First-principles data

rev-vdW-DF2 gives CH₃F on clean W(110) (coverage 0.88 per nm², intact) a shortest F-W bond length between adsorbate and surface of 2.42 Å.